DFT results

CuAl2 (I4/mcm, tetragonal), Mg diffusion by exchange with a vacancy, on Al's site, paired with a vacancy of Al by PBEsol on r2SCAN geometries (remark: not checked against measurements) -> Eb(solute–vacancy), with Eb > 0 for attraction 0.55 eV
interfacial Mn at coincident Cu(111)/3C-SiC(-1-1-1) (C-terminated), one solute atom per 0.72 nm², matched at 13:9 surface cells, rotated by 13.9°, SiC strained by -1.4% and -1.4% by DFT (r2SCAN) (remark: not checked against measurements; an idealized interface, with no sites tried inside the SiC) -> ΔE_seg (free surface) for a solute moving from a bulk Cu substitutional site onto the Cu fracture surface, negative if bound -0.12 eV
wurtzite GaN with Ca on 12.5% of the cation sites and Ti on 12.5% of the cation sites, stress-free, one quasi-random Ga36Ca6Ti6N48 cell, uniform polarization reversal through the layered hexagonal structure by r2SCAN+rVV10 -> average displacement of the anions with respect to the cations 1.233 Å, path-averaged Z* per anion -3.04 e
cyclic adsorbate cyclo[CH(CH2CH3)CH2CH2CH2CH2] on a Rh(211) slab by rev-vdW-DF2 -> maximum C-C bond length within the adsorbate 1.55 Å
Ta2N (P-31m), Cl migration by the interstitial mechanism, at rest Cl takes a site of N and pushes that atom out, in the fastest direction, within the (001) plane, under 1 bar of Cl2, as if the solution stayed dilute and no compound formed by r2SCAN+rVV10 + harmonic transition-state theory on rescaled r2SCAN geometries and vibrations (remark: not checked against measurements; the lowest interstitial has a host atom off its site, which may take a high barrier to reach; the small cell strains the saddle, raising its energy; reaching this path from the most stable site may cost more) -> base-10 logarithm of the permeability in atoms per meter per second at 100 °C -60.9, base-10 logarithm of the permeability in atoms per meter per second at 400 °C -26.3, base-10 logarithm of the permeability in atoms per meter per second at 800 °C -10.2
Heusler Ni2ScAl by DFT-PBEsol -> unit cell dimension a 5.982 Å; vs experiment: a = 5.99 Å (MnCu2Al type)
CO adsorbed at the Si-terminated (011) face of MnP-structured RhSi, with axes b < a < c by RPBE//rev-vdW-DF2 (remark: the same calculation in rev-vdW-DF2 missed its lab check) -> E_ads (negative if bound) -0.81 eV, formation energy taking CH4(g), H2O(g) and H2(g) as reference states 1.91 eV
a free-standing (011) film of 8 cation layers cut from polar orthorhombic (Pca21) HfO2, polar axis c, with 1 × (O replaced by 2 F) on each face per 37 Å² cell by r2SCAN on r2SCAN+rVV10 geometries (remark: not checked against measurements) -> parent-crystal ΔE vs. bulk monoclinic (P21/c) 61.7 meV per cation
D022 Al3Nb (I4/mmm), r2SCAN structure by hybrid DFT (HSE06) -> resistivity–mean free path product for transport along a, constant-λ approximation 96.8 ×10⁻¹⁶ Ω m², ρ₀λ product along c (constant mean free path approximation) 92.1 ×10⁻¹⁶ Ω m², ratio λ/⟨σ⟩ of mean free path to direction-averaged conductivity (constant λ) 95.2 ×10⁻¹⁶ Ω m²
zinc-blende InAs (F-43m), Ca on In's site, with the pure elements as reservoirs by r2SCAN+rVV10 with HSE06 band edges (remark: not checked against measurements) -> formation energy for EF in the middle of the band gap -0.14 eV, stable charge state q at midgap EF -1 e
Ba3Al2Sn2 (Immm, orthorhombic), r2SCAN structure, axes a < b < c by HSE06 + Boltzmann transport with a constant mean free path (remark: not checked against measurements) -> orbital contribution to the transverse MR ratio (3-axis avg., B·λ = 100 T·nm) 0.92 %, orbital contribution to the transverse MR ratio (3-axis avg., B·λ = 1000 T·nm) 45 %, orbital LMR at B × MFP = 100 T nm (mean of three axes) 0.26 %, orbital LMR at B × MFP = 1000 T nm (mean of three axes) 7.7 %
fluorinated β-Ga2O3(010), with 2.9 terminal F and 8.7 bridging F per nm², etch step HF(g) → F (on 1 Ga) + H (on 1 O) (HF splitting its H-F bond, starting over Ga and O), 1.37 nm² cell by r2SCAN+rVV10 (remark: not checked against measurements; a higher saddle may lie on the way; the surface is metastable, as it has a lower form) -> E(TS) − E(adsorbed reactants) 1.04 eV, ΔETS vs. isolated reactants -0.35 eV, reverse activation energy 0.25 eV